(In, F) co-substituted perovskite SrZrO3 (1 In on Zr sites and 1 F on O sites per 8 formula units), minimum-energy configuration among those sampled, fully optimized, P1 symmetry, a ≤ b ≤ c in pseudocubic notation by PBEsol (remark: not checked against measurements; includes local shifts around the defects) -> avg. Zr polar shift ∥ a 0.002 Å, polar displacement parallel to b averaged over zirconium sites 0.006 Å, mean polar off-centring of zirconium along the c axis 0.019 Å